OH-terminated α-cristobalite SiO2(101) with 4.9 OH nm⁻² as single silanols, reaction O-H* + GeF4 → O-GeF3* + HF (first ligand exchange), computational cell spanning 1.63 nm^2
functional: HSE06-D3(BJ)//r2SCAN+rVV10 with a CCSD(T) cluster correction
remark: not checked against measurements
adsorption energy prior to reaction (negative values indicate binding): -0.47 eV
ΔE_rxn (separated reactants → separated products): -0.26 eV